Computed values

formula, space group, case, method, volume [Å³ per atom]
orthorhombic NiCu₂W, Pmmm, -, PET-OMat-S (machine-learned potential), 13
YNiHgGe2, I-4m2, +0.75% biaxial strain in the (001) plane, LDA, 18
orthorhombic ordered Cd₀.₂₅Mg₀.₇₅Te, Pmm2, -, HSE06, 34
monoclinic Bi₂HfCa, C2/m, -, r2SCAN, 30
La2CuGeAl6, P4mm, -, PBEsol, 20
rhombohedral CoRuVSi₃, R3m, +1% biaxial strain in the (0001) plane, HSE06, 14
orthorhombic B₄Al₂N₃P₃, C222, -, r2SCAN, 11
B2Si3GeP2, C2, -, LDA, 15
rhombohedral AgCu₃ScMg, R3m, -, r2SCAN-L, 16
monoclinic ordered Al₁.₅Ga₀.₅PBi, C2, -, HSE06, 25
monoclinic AuAgNi₈, P2/m, -, PBEsol, 12
Rb4Li4TeSe3, I4mm, -, PBEsol, 27